Simulation summary

Compound, Symmetry, Method, Calculated band gap [eV]
rhombohedral MgSrOS, No. 160, PBEsol, 2.15